At the DFT-PBEsol level, Sr3In2O5Se (No. 123) shows a shear modulus (Hill average) of 26.50 GPa, a Young's modulus (Hill average) of 72.02 GPa, an elastic constant C11 of 150.4 GPa, an elastic constant C12 of 114.8 GPa and an elastic constant C13 of 49.15 GPa.